At the r²SCAN+rVV10 level, hafnium ditelluride (space group No. 186) shows a formation energy of -0.97 eV per atom.
At the PBEsol level, silver aluminium selenide (space group No. 84) shows a formation energy of -0.50 eV per atom.
At the LDA level, CaAl2Te4 (space group P4/nbm) (remark: doubtful: it includes the strain energy of another functional's geometry) shows a formation energy of -0.75 eV per atom.
According to r2SCAN, TiZrC (space group No. 156) has a formation energy of -0.69 eV per atom.
At the r2SCAN level, TiVC (space group Cm) shows a formation energy of -0.63 eV per atom.
According to LDA, NaBaZr₂O₆ (space group No. 123) has a formation energy of -3.20 eV per atom.
According to AM05, Ca8AgAu3 (space group P422) has a formation energy of -0.44 eV per atom.
At the OFR2 level, ScNiZn₄ (space group No. 187) shows a formation energy of -0.31 eV per atom.
According to SevenNet-l3i5 (machine-learned potential), Ca₄SnAs₇ (space group No. 8) has a formation energy of -0.70 eV per atom.
At the PET-OMAD-S (machine-learned potential) level, Ca₆SeTeS₄ (space group No. 5) shows a formation energy of -2.07 eV per atom.
At the r2SCAN level, AuSn₂Sb (space group No. 160) shows a formation energy of 0.02 eV per atom.
At the MS-PBEl level, Sr₃CaS₃O (space group No. 38) shows a formation energy of -2.23 eV per atom.
At the HSE06 level, Ba₄Hg (space group No. 87) shows a formation energy of -0.23 eV per atom.
According to r2SCAN, Sn₅SeTe₄ (space group No. 12) has a formation energy of -0.29 eV per atom.
At the LDA level, Na₂CdSiS₃Te (space group No. 8) (remark: doubtful: it includes the strain energy of another functional's geometry) shows a formation energy of -0.80 eV per atom.
At the PET-OMat-S+D3(BJ) (machine-learned potential) level, LiLaTe₂ (space group No. 166) shows a formation energy of -1.37 eV per atom.